## an isolated pair of neutral Si and Cs atoms, lowest electronic state found, head-on collision, by centre-of-mass energy
scalar-relativistic r2SCAN results
remark: not checked against measurements
closest-approach distance at 1 eV: 2.217 Å
closest-approach distance at 3 eV: 2.018 Å
closest-approach distance at 10 eV: 1.736 Å
closest-approach distance at 30 eV: 1.453 Å
closest-approach distance at 100 eV: 1.118 Å
closest-approach distance at 300 eV: 0.818 Å

## Pd2Si (P-62m), stoichiometric crystal
r2SCAN + transition-state theory with r2SCAN vibrations results
remark: this method missed its lab check on diffusion in compounds; the crystal distorts easily, so it may depend on the cell; a lower path may exist
E_a(Pd, ∥ c, 300 °C) for net transport, non-tracer: 1.70 eV
activation volume for net-transport (non-tracer) diffusion of Pd along the c axis: 0.78 atomic volumes